DFT results

* GaInPAs (space group R3m), (11-20) surface, slab thickness = 4.1 Å: HSE06@PBE electron affinity 3.3 eV